Within r²SCAN+SOC, the neutral Pd self-interstitial in F6 Pd1 Zn2 (P-31m) (27-atom cell, μi = μi(pure element)) (remark: doubtful: it includes the strain energy of another functional's geometry) is found to have a defect formation enthalpy ΔHf of 1.29 eV.
A neutral H interstitial in Cd1 In4 O8 Zn1 (R3m) (28-atom cell, μi = μi(pure element)) was studied in DFT (PBEsol), where its defect formation enthalpy ΔHf equals -0.20 eV.
Within PET-MAD-S 1.6 (machine-learned potential), the neutral C self-interstitial in C1 Hf1 Ru1 W1 (P-6m2) (32-atom cell, μi = μi(pure element)) is found to have a defect formation enthalpy ΔHf of -0.15 eV.
Within DFT (PBEsol), a neutral missing Ti atom in Co6 Mo1 Ti1 (P4/mmm) (32-atom cell, μi = μi(pure element)) is found to have a defect formation enthalpy ΔHf of 4.62 eV.
Within WC, a neutral Al antisite on the In site (site 2 of 5) in Al3 In5 P7 Sb1 (Pm) (32-atom cell, μi = μi(pure element)) (remark: doubtful: it includes the strain energy of another functional's geometry) is found to have a defect formation enthalpy ΔHf of -0.80 eV.
A neutral Rh-on-Ga antisite in Rh3PtGa2 (P2/m) (24-atom cell, from the pure elements) was studied in HSE06 hybrid DFT (remark: doubtful: it includes the strain energy of another functional's geometry), where its defect formation enthalpy ΔHf equals 2.38 eV.
A neutral Co antisite on the Hf site in Co3 Hf2 Si4 (P21/c) (36-atom cell, μi = μi(pure element)) was studied in SevenNet-l3i5 (machine-learned potential), where its defect formation enthalpy ΔHf equals 2.48 eV.
A neutral Zn-on-Sc antisite (next to 3 Sc, 1 Y and 12 Zn) in YSc3Zn8 (P3m1) (36-atom cell, from the pure elements) was studied in DFT-LDA (remark: doubtful: it includes the strain energy of another functional's geometry), where its defect formation enthalpy ΔHf equals 1.11 eV.
A neutral missing C atom (next to 6 Ta) in C2 Ta1 Zr1 (R-3m) (32-atom cell, μi = μi(pure element)) was studied in DFT (PBEsol), where its defect formation enthalpy ΔHf equals 0.71 eV.
Within MACE-MPA-0 (machine-learned potential), a neutral Si vacancy in FeAlSi (I4mm) (27-atom cell, from the pure elements) is found to have a defect formation enthalpy ΔHf of 0.42 eV.
Within vdW-DF3-opt2, a neutral B interstitial in Te1 Ti3 (Pm-3n) (32-atom host supercell, Ti-rich regime) (remark: doubtful: it includes the strain energy of another functional's geometry) is found to have a defect formation enthalpy ΔHf of 1.65 eV.
A neutral missing Ta atom in Bi1 K4 O12 Ta3 (Im-3m) (40-atom cell, μi = μi(pure element)) was studied in DFT (PBEsol), where its defect formation enthalpy ΔHf equals 18.12 eV.